Calculated properties

DFT (PBEsol) gives AuGaIN (space group R3m, no. 160) a density of states within about 0.2 eV of the Fermi energy of 0.342 states/eV per atom. DFT-LDA gives Ba₂CrHfO₆ (space group P4/mmm, no. 123) a density of states within about 0.2 eV of the Fermi energy of 0.392 states/eV per atom, a spin polarisation in the vicinity of the Fermi level of 99.70 % and a largest local magnetic moment (spin contribution) of 1.617 μ_B. DFT-LDA gives MnO₆Sr₂Ti (space group P4/mmm, no. 123) (+1.5% shear strain between [110] and [001]) (remark: not the ground state; doubtful) a density of states within about 0.2 eV of the Fermi energy of 0.115 states/eV per atom and a spin polarisation in the vicinity of the Fermi level of 87.70 %. revPBE gives FeCoB2 (space group P21/m) a density of states within about 0.2 eV of the Fermi energy of 0.634 states/eV per atom, a spin polarisation in the vicinity of the Fermi level of -67.91 % and a largest local magnetic moment (spin contribution) of 1.060 μ_B. DFT (PBEsol) predicts that BiClFe (space group Pmn2₁, no. 31) has a density of states within about 0.2 eV of the Fermi energy of 0.803 states/eV per atom, a spin polarisation in the vicinity of the Fermi level of -41.92 % and a largest local magnetic moment (spin contribution) of 2.615 μ_B. DFT (PBE) gives Hf₂N₅Ti₂Zr (space group I4/mmm, no. 139) (-1.5% biaxial strain in the (001) plane) a density of states within about 0.2 eV of the Fermi energy of 0.372 states/eV per atom. DFT (PBEsol) gives BaP₂Pd₂ (space group P4/mmm, no. 123) (remark: doubtful) a density of states within about 0.2 eV of the Fermi energy of 0.342 states/eV per atom. DFT (PBEsol) gives Zr4VN5 (space group R-3m) a density of states within about 0.2 eV of the Fermi energy of 0.451 states/eV per atom.